DFT results

Al6NbTa [C2/m, No. 12], neutral Nb_Al (next to 8 Al, 3 Nb and 1 Ta), 24-atom cell by DFT (PBE) → density of states within about 0.4 eV of the Fermi level 0.335 states/eV per atom
orthorhombic GeSe, 2D slab, 2 layers by rev-vdW-DF2 → cleavage energy 0.50 J/m2